Task: estimate the DFT-r2SCAN result for PdRhBaSi2 in I-4m2.
Answer: average atomic basin volume of barium from Bader analysis 26.7 Å3, average atomic basin volume of rhodium from Bader analysis 21.0 Å3, average atomic basin volume of palladium from Bader analysis 20.2 Å3 and average atomic basin volume of silicon from Bader analysis 19.1 Å3

Q: What does r²SCAN+U give for WVO4 in P-1?
A: The average atomic basin volume of vanadium from Bader analysis is 8.0 Å3, the average atomic basin volume of tungsten from Bader analysis is 9.8 Å3 and the average atomic basin volume of oxygen from Bader analysis is 11.9 Å3.

Q: What does DFT-r2SCAN give for orthorhombic-I hafnium oxide?
A: The average atomic basin volume of hafnium from Bader analysis is 9.7 Å3 and the average atomic basin volume of oxygen from Bader analysis is 11.7 Å3.

Task: estimate the DFT-r2SCAN result for Sn3GaBa3 in C2/m.
Answer: average atomic basin volume of barium from Bader analysis 31.7 Å3, average atomic basin volume of gallium from Bader analysis 26.8 Å3 and average atomic basin volume of tin from Bader analysis 42.7 Å3